DFT results

compound & symmetry & case & functional & remark & result \\
\hline
trigonal ordered Sn0.125Si0.875 & P3m1, no. 156 & +2% (0001) biaxial strain & LAK & - & theoretical band-gap energy 0.25 eV \\
rhombohedral Mn3SnAs & R-3m, no. 166 & - & MACE-MPA-0 (machine-learned potential) & not the ground state; doubtful: it relaxed to a cell whose proportions differ from the given one's by over 8% & ΔE_f 0.20 eV atom⁻¹ \\